{"formula": "rhombohedral Zr2Ti3N5", "sg": "R-3m", "case": "uniaxially strained by +1% along [1-100]", "xc": "PBE", "mean transverse strain [%]": -0.252}
{"formula": "trigonal CaZn2P2", "sg": "P-3m1", "case": "uniaxially strained by -1% along [0001]", "xc": "PBEsol", "mean transverse strain [%]": 0.183}
{"formula": "Pb2TiTaO6", "sg": "P4/mmm", "case": "+0.8% uniaxial strain along [110]", "xc": "PBE", "mean transverse strain [%]": -0.296}
{"formula": "hexagonal Pb2CGe", "sg": "P63mc", "case": "uniaxially strained by +2.4% along [1-100]", "xc": "PBE", "mean transverse strain [%]": -0.791}
{"formula": "monoclinic HfTiO4 (hafnium titanate)", "sg": "Pc", "case": "uniaxially strained by +1.2% along [010]", "xc": "PBE", "mean transverse strain [%]": -0.396}
{"formula": "Pb2AlNbO6", "sg": "P4/mmm", "case": "+2% uniaxial strain along [110]", "xc": "PBE", "mean transverse strain [%]": -0.531}
{"formula": "ScInAl2O6", "sg": "P-3m1", "case": "+2% uniaxial strain along [11-20]", "xc": "PBEsol", "mean transverse strain [%]": -0.650}
{"formula": "tetragonal AuAg9InSn", "sg": "P4mm", "case": "uniaxially strained by -2% along [001]", "xc": "r2SCAN", "mean transverse strain [%]": 0.822}
{"formula": "rhombohedral Ga6AlP2As5", "sg": "R3m", "case": "uniaxially strained by -2% along [0001]", "xc": "r2SCAN", "mean transverse strain [%]": 0.379}
{"formula": "delafossite YCuO2", "sg": "R-3m", "case": "+0.5% uniaxial strain along [0001]", "xc": "PBEsol", "mean transverse strain [%]": -0.183}
{"formula": "trigonal ZnS (zinc sulfide)", "sg": "P3m1", "case": "uniaxially strained by -3.6% along [0001]", "xc": "PBEsol", "mean transverse strain [%]": 0.951}
{"formula": "HgBa2CuO4", "sg": "P4/mmm", "case": "+0.5% uniaxial strain along [100]", "xc": "PBEsol", "remark": "doubtful", "mean transverse strain [%]": -0.171}
{"formula": "tetragonal FeSe (iron selenide)", "sg": "P4/nmm", "case": "uniaxially strained by -1.5% along [110]", "xc": "rev-vdW-DF2", "remark": "doubtful", "mean transverse strain [%]": 0.385}
{"formula": "Ca2Hg3Ge", "sg": "R-3m", "case": "+1% uniaxial strain along [11-20]", "xc": "PBE", "mean transverse strain [%]": -0.372}
{"formula": "tetragonal Sc3AlN4", "sg": "P4/mmm", "case": "uniaxially strained by +2.4% along [110]", "xc": "PBEsol", "mean transverse strain [%]": -0.488}
{"formula": "trigonal SiGe11", "sg": "P3m1", "case": "uniaxially strained by -1.5% along [11-20]", "xc": "PBE", "mean transverse strain [%]": 0.249}
{"formula": "hexagonal PbFCl", "sg": "P63/mmc", "case": "uniaxially strained by +1% along [0001]", "xc": "PBE", "mean transverse strain [%]": -0.164}
{"formula": "MnCoSeTe", "sg": "P3m1", "case": "+0.5% uniaxial strain along [0001]", "xc": "PBEsol", "mean transverse strain [%]": -0.214}
{"formula": "tetragonal MgCu2SnTe4", "sg": "I-4", "case": "uniaxially strained by -1% along [001]", "xc": "PBEsol", "mean transverse strain [%]": 0.395}
{"formula": "tetragonal TaIrAl2", "sg": "I-4m2", "case": "uniaxially strained by +2.4% along [110]", "xc": "PBEsol", "mean transverse strain [%]": -0.644}
{"formula": "tetragonal Ba2ZrTiO6", "sg": "P4/mmm", "case": "uniaxially strained by -1% along [110]", "xc": "PBE", "mean transverse strain [%]": 0.240}
{"formula": "trigonal HgSnSe3", "sg": "P3m1", "case": "uniaxially strained by +1.2% along [11-20]", "xc": "PBE+D3(BJ)", "mean transverse strain [%]": -0.409}
{"formula": "trigonal InGaAlAs3", "sg": "P3m1", "case": "uniaxially strained by -0.75% along [11-20]", "xc": "PBE", "mean transverse strain [%]": 0.202}
{"formula": "hexagonal Mg2Cu", "sg": "P6222", "case": "uniaxially strained by +1% along [1-100]", "xc": "r2SCAN", "mean transverse strain [%]": -0.275}
{"formula": "tetragonal TlGaTe2 (thallium gallium telluride)", "sg": "I4/mcm", "case": "uniaxially strained by -3% along [001]", "xc": "PBEsol", "mean transverse strain [%]": 0.925}
{"formula": "Ba2BiTaO6", "sg": "I4/m", "case": "+1.2% uniaxial strain along [001]", "xc": "LDA", "mean transverse strain [%]": -0.357}
{"formula": "tetragonal RuNiAl2", "sg": "P4mm", "case": "uniaxially strained by +1% along [001]", "xc": "PBE", "mean transverse strain [%]": -0.284}
{"formula": "tetragonal BaSr2Ti3O9", "sg": "P4/mmm", "case": "uniaxially strained by -1.5% along [110]", "xc": "PBEsol", "mean transverse strain [%]": 0.369}
{"formula": "MgZnO2", "sg": "P3m1", "case": "+3.6% uniaxial strain along [0001]", "xc": "PBE", "mean transverse strain [%]": -1.007}
{"formula": "trigonal In4GaAlN6", "sg": "P3m1", "case": "uniaxially strained by +2% along [11-20]", "xc": "LDA", "mean transverse strain [%]": -0.595}
{"formula": "hexagonal Ti3SeS2", "sg": "P-6m2", "case": "uniaxially strained by +1% along [0001]", "xc": "PBE", "mean transverse strain [%]": -0.287}
{"formula": "trigonal Ti2NbN3", "sg": "P-3m1", "case": "uniaxially strained by -1.5% along [0001]", "xc": "PBE", "mean transverse strain [%]": 0.481}